Simulation summary

Compound  Case  Theory  Remark  Result
bare W(110)  reaction Hf(NMe2)4 → C8H23HfN4* + H* (by C-H scission; Hf(NMe2)4 = tetrakis(dimethylamido)hafnium) at a full inhibitor layer of C6H6 (bound by C6H6 → C6H5* + ½ H2; 2.7 per nm²), 1.48 nm² cell, gas at 10 Pa  transition-state theory on rev-vdW-DF2//r2SCAN+rVV10  not checked against measurements; a product has no bond to the surface, and might desorb; with estimated vibrations  log10 of the back-reaction rate constant in s⁻¹ at 250 °C 8.4
bare Mo(110)  reaction C4H7O* + H2 → butanal + H* at a full inhibitor layer of butanal (bound by butanal → C4H7O* + ½ H2; 5.9 per nm²), 1.54 nm² cell, gas at 10 Pa  transition-state theory on rev-vdW-DF2//r2SCAN+rVV10  r2SCAN+rVV10 missed its lab check on layers' densities and losses; a lower path may exist; the reference surface relaxed to a lower form; the saddle may be that of another motion  log10 of the back-reaction rate constant in s⁻¹ at 250 °C -0.6; log10 of the reaction probability at 250 °C -10.8
bare TiN(100) surface  reaction Ru(tmm)(CO)3 → Ru(tmm)(CO)2* + CO* (Ru(tmm)(CO)3 = tricarbonyl(trimethylenemethane)ruthenium) at a full inhibitor layer of CF3COOH (bound by CF3COOH → C2O2F3* + ½ H2; 5.6 per nm²), less one molecule per cell,, at a gas pressure of 10 Pa, in a 1.78 nm² simulation cell  transition-state theory on rev-vdW-DF2//r2SCAN+rVV10  not checked against measurements; from a constrained structure, not a true saddle; with estimated vibrations  log10 of the back-reaction rate constant in s⁻¹ at 250 °C 10.9